Computed values

[HSE06 hybrid DFT] wurtzite GaN [P63mc], Na on Ga's site, charge +1, spin 3/2, about C3v symmetry, nucleus: Ga with 4 N at 1.91 to 1.96 Å, 3.35 Å from the atom with the most spin, mean of 3 alike: ⁶⁹Ga nuclear quadrupole coupling eQV_zz/h = -10.7 MHz, asymmetry parameter η = 0.06, Voronoi atomic spin population ρ = -0.003 electrons, s contribution to the site's PAW-sphere spin magnetisation = -0.002 electrons, PAW-sphere p spin population of the atom = -0.003 electrons, d contribution to the site's PAW-sphere spin magnetisation = 0.003 electrons